First-principles data

| Crystal | Space group | Functional | Result |
|---|---|---|---|
| Mg₂In₈Ga | P4/mmm | DFT-r2SCAN | In 5s electron count per atom (filled states) 1.3; occupied In 5s band center relative to the Fermi level -4.96 eV; In 5p electron count per atom (filled states) 2.0; occupied In 5p band center relative to the Fermi level -3.48 eV; Ga 4s electron count per atom (filled states) 1.2; occupied Ga 4s band center relative to the Fermi level -5.74 eV |
| Pr₂TiO₅ | Pnma | DFT-r2SCAN | Pr 5d electron count per atom (filled states) 1.2; praseodymium 5d band centre (filled states only, valence band top at zero) -2.23 eV; Ti 3d electron count per atom (filled states) 2.0; titanium 3d band centre (filled states only, valence band top at zero) -2.79 eV; O 2p electron count per atom (filled states) 4.9; oxygen 2p band centre (filled states only, valence band top at zero) -1.76 eV |